DFT results

[rev-vdW-DF2] the reaction Ir(CO)2* → Ir(CO)* + CO* on Si-terminated IrSi(011) (axes b < a < c) precovered with 15.3 Si per nm², 1.57 nm² cell (remark: the barrier may be too high, as the path starts above the reactants' lowest state; the surface itself rearranges; the layer is metastable): length of the breaking Ir-C bond in the transition state = 2.37 angstrom, imaginary frequency of the transition state (magnitude, rigid slab) = 45 1/cm, q_Bader(ads) at the TS = -2.11 e, change in forward activation energy on including zero-point energy = -0.03 eV